Computed values

4H-SiC(0001), with one H on each top Si atom, etch step (*C)3Si• + HCl(g) → (*C)3SiCl + H(g) (the dangling bond taking Cl from HCl), 0.98 nm² cell by r2SCAN+rVV10 (remark: on the hexagonally stacked one of this polytype's two terraces; charges from the smooth valence density) -> AIM atomic charge of the reacting Si at the TS geometry 2.43 e, AIM atomic charge of the reacting Cl at the TS geometry -0.50 e, AIM atomic charge of the reacting H at the TS geometry 0.11 e